DFT results

formula & space group & case & method & result \\
\hline
Co-Pt-Al compound CoPt$_2$Al & I4/mmm & Ge$_{\mathrm{Al}}$ defect, 1 in 8 & DFT (PBEsol) & lattice constant a 3.872 Å; lattice constant c 7.223 Å; mean distance from the doped site to its 12 nearest neighbours 2.689 Å; change in volume per atom 0.259 % \\
palladium selenide Pd$_5$Se$_2$ & P$\bar{1}$ & I$_{\mathrm{Se}}$ defect, 1 in 8 & r2SCAN meta-GGA & lattice constant a 5.581 Å; lattice constant b 6.131 Å; lattice constant c 7.520 Å; mean distance from the doped site to its 7 nearest neighbours 2.703 Å; change in volume per atom 2.128 % \\
Cs-Hg compound Cs$_5$Hg$_{19}$ & I4/m & Au$_{\mathrm{Hg}}$ defect (4-fold site), 1 in 19 & r2SCAN meta-GGA & lattice constant a 11.97 Å; lattice constant c 11.06 Å; mean distance from the doped site to its 4 nearest neighbours 2.908 Å; change in volume per atom -1.352 % \\
copper cobalt chromium oxide Cu$_2$CoCrO$_4$ & C2/m & - & DFT (PBEsol) & lattice constant a 4.890 Å; lattice constant b 2.887 Å; lattice constant c 11.36 Å \\
Cd$_2$OTe & I$\bar{4}$2d & - & r2SCAN meta-GGA & lattice constant a 5.797 Å; lattice constant c 11.33 Å; density 6.430 g/cm³; mean distance to the nearest neighbour 2.374 Å; shortest distance between two atoms 2.218 Å \\
Hf$_4$ZrS$_4$Se$_6$ & - & two-dimensional structure & r2SCAN meta-GGA & lattice constant a 3.734 Å; lattice constant b 32.27 Å; height between the outermost atoms 3.262 Å \\
indium gallium selenide InGaSe$_3$ & Cc & - & HSE06 hybrid DFT & lattice constant a 7.007 Å; lattice constant b 12.14 Å; lattice constant c 7.016 Å \\
Y-Fe-Co compound Y$_3$Fe$_7$Co$_2$ & C2/m & Pt$_{\mathrm{Co}}$ defect, 1 in 6 & DFT (PBEsol) & lattice constant a 8.592 Å; lattice constant b 4.961 Å; lattice constant c 8.631 Å; mean distance from the doped site to its 6 nearest neighbours 2.524 Å; change in volume per atom 1.194 % \\